Simulation summary

[PET-OMat-S (machine-learned potential)] Mn2NiZnC (P4/mmm): frequency of the lowest Γ-point optical mode (negative values denote imaginary frequencies) = 135.7 cm-1
[DFT (PBEsol)] Sc3Pd2Cu (P-3m1): frequency of the lowest Γ-point optical mode (negative values denote imaginary frequencies) = 61.47 cm-1
[DFT (PBEsol)] SiO2 (P2_1/c), -1% equibiaxial strain in (001): average high-frequency dielectric constant = 2.148, isotropically averaged refractive index n(λ → ∞) = 1.466; vs experiment: unstrained SiO2 (amorphous): electronic permittivity = 2.13 (293 K, square of refractive index); unstrained SiO2 (tridymite): refractive index = 1.47 (average)
[DFT (LDA)] TiNbO4 (I-4m2): net magnetic moment μ = 0.08 μ_B/atom